YZr3N4 (Cmmm), (110) surface, ending in half a plane of YZr over 2 N
functional: r²SCAN
tensile surface stress averaged over directions: 1.2 N/m

cubic Laves phase Al2Tb(111), outermost layer a half-occupied layer of Tb, subsurface Al and, on the other side, outermost layer a half-occupied layer of Tb, subsurface 3 Al
functional: r²SCAN
mean surface energy: 1.46 J/m²
mean tensile surface stress averaged over directions: 1.8 N/m

Al7Ag2Y3 (R-3m, No. 166), neutral vacant aluminum site (VAl), Wyck. 18h, x/a = 0.16, y/b = 0.84, z/c = 0.25, Al-rich chemical potentials
functional: r²SCAN
remark: ends as Ag on Al's site beside a vacancy of Ag
unrelaxed formation energy: 2.12 eV
change of net moment: 0.0 μB

Sc5Se6 (C2/m, No. 12)
functional: r²SCAN
volume: 21.8 Å³/atom